At the harmonic phonons in HSE06 (as a correction to r²SCAN's) level, cubic HfV2O7 (Pa-3) (element: V) shows a root-mean-square displacement of V along one axis at 0 K by HSE06 of 0.0386 Å and a root-mean-square displacement of V along one axis at 298 K by HSE06 of 0.087 Å.